[HSE] orthorhombic ordered CdTe₀.₇₅Se₀.₂₅ in #25, (100) facet, top layer Cd₂TeSe, then Cd₂Te₂, from the bulk band edges: electron affinity = 4.35 eV
[r²SCAN] pyrite-type ZnSe2 in Pa-3, (210) surface, ending in half a plane of Zn over Se, from the bulk band edges: electron affinity = 4.20 eV
[r²SCAN] trigonal ordered Ge₀.₁₂₅Si₀.₈₇₅O₂ in #152, (011̄1) facet, top layer 3 O, then O, from the bulk band edges: electron affinity = 2.26 eV
[HSE] tetragonal ZnBe₃O₄ in #121, (103) facet, top layer half a layer of O, then Be, from the bulk band edges: electron affinity = 1.66 eV
[r²SCAN] rhombohedral Ba₃W₂O₉ in #167, (101̄1) facet, top layer O (out of BaO₂), then BaO (out of BaO₂) and O, from the bulk band edges: electron affinity = 2.56 eV
[HSE] Dy2ZrS5 in Pnma, (100) surface, ending in half a plane of Zr2S2 over 2 S, from the bulk band edges (remark: 4f levels left out): electron affinity = 3.85 eV
[r2SCAN+U] BiCr3(BO3)4 in R32, (10-11) surface, ending in O over O and Cr, from the bulk band edges: electron affinity = 3.46 eV
[HSE] triclinic Cu(SCN)₂ in #2, (101) facet, top layer Cu(SCN)2, then Cu(SCN)2, from the bulk band edges: electron affinity = 4.73 eV
[HSE] monoclinic Ca₃Ga₂Ge₄O₁₄ in #5, (201̄) facet, top layer O, then Ca and O, from the bulk band edges: electron affinity = 2.33 eV
[r2SCAN+U] triclinic CrVMoO₇ in #2, (011) facet, top layer O, then O, V and O, from the bulk band edges: electron affinity = 5.85 eV
[r²SCAN] orthorhombic Ca₅Te₃O₁₄ in #64, (110) facet, top layer O, then Ca, from the bulk band edges: electron affinity = 2.18 eV
[r²SCAN] BaSr2GaO4F in I4/mcm, (101) surface, ending in half a plane of O2F over Sr, from the bulk band edges: electron affinity = 0.75 eV